{"formula": "clean copper (111) versus OH-terminated amorphous SiO2 (4.1 OH/nm²)", "case": "initial uptake of tetrakis(dimethylamido)zirconium after the inhibitor butanethiol (100 Pa; a full layer wherever it stays), precursor at 10 Pa", "xc": "transition-state theory on optB88-vdW//r2SCAN+rVV10 (no better than guessing on published processes)", "remark": "r2SCAN+rVV10 missed its lab check on sticking probabilities; first steps on ideal surfaces, not a film's selectivity; one patch of a glass that a learned potential made; the limits are for a further step that takes 1 s or no time; the slab has a lower form; this approach missed its lab check on selectivity; uptake on Cu(111) is rough; uptake on SiO2 may be too high", "lower bound on the orders of magnitude by which uptake is faster on Cu(111) than on SiO2 at 150 °C": -35.5, "lower bound on the orders of magnitude by which uptake is faster on Cu(111) than on SiO2 at 250 °C": -30.3, "orders of magnitude by which uptake on Cu(111) is faster than on SiO2 at 150 °C, upper limit": -28.8, "orders of magnitude by which uptake on Cu(111) is faster than on SiO2 at 250 °C, upper limit": -24.9}